compound	case	method	remark	q for E_VBM ≤ E_F ≤ E_CBM in a-InGa3Zn2O8 [e]
interstitial Zn atom in the vicinity of the a-Al2O3/a-InGa3Zn2O8 interface	4.8 Å into the amorphous Al2O3 from interface 2, bonded to 4 O at charge +2	HSE06	one site in one model; shallow levels aren't counted	2